First-principles data

According to r2SCAN, CeRuSiH (P4/nmm, No. 129) has a field gradient Vzz (Ru) of 9.04 ×10²¹ V/m², a field gradient's asymmetry (Ru) of 0.01, a quadrupole coupling size (Ru) of 101 MHz, a highest NQR line (Ru) of 30.2 MHz, a field gradient Vzz (Si) of 1.86 ×10²¹ V/m² and a field gradient's asymmetry (Si) of 0.01.